Task: estimate the DD-PBE0 result for low-density amorphous InGaZnO4 (4.75 g/cm³) with an O vacancy (N = 168 atoms, sample 2, EF − E_CBM = 0, with respect to ½O2) (remark: a learned potential made the glass; not checked against measurements; the highest saddle's energy is only estimated).
Answer: E_form,min + E_mig (long-range), charge +2 6.17 eV

Q: What does HISS give for H_i defect in amorphous In-Zn oxide, cation ratio In:Zn = 1:1 (N = 162 atoms, sample 2, EF − E_CBM = 0, with respect to ½H2) (remark: a learned potential made the glass; the activation energy is too high, to judge by measurements)?
A: The E_form,min + E_mig (long-range), charge +1 is 0.26 eV.

Task: estimate the HISS result for H interstitial in amorphous In-Ga-Zn-O (In:Ga:Zn = 2:1:3) (N = 162 atoms, sample 5, EF − E_CBM = 0, with respect to ½H2) (remark: a learned potential made the glass; the activation energy is too high, to judge by measurements; the highest saddle's energy is only estimated).
Answer: E_form,min + E_mig (long-range), charge +1 0.49 eV

Task: estimate the HSE06 result for H_i defect in amorphous In-Zn oxide, cation ratio In:Zn = 5:1 (N = 174 atoms, sample 4, EF − E_CBM = 0, with respect to ½H2) (remark: a learned potential made the glass; the activation energy is too high, to judge by measurements).
Answer: E_form,min + E_mig (long-range), charge +1 -0.22 eV